Calculated properties

AlB2-type YSi₂, isolated Sn solute atom by PBEsol -> solution energy of Sn relative to its pure element 1.04 eV, heat of solution of tin at its solubility limit 1.04 eV, lattice volume change per dissolved tin atom 15.1 Å3
monoclinic Ti₅HfN₅ [C2/m, #12], isolated Sn solute atom by r2SCAN -> solution energy of Sn relative to its pure element 4.59 eV, heat of solution of tin at its solubility limit 5.04 eV, lattice volume change per dissolved tin atom 6.5 Å3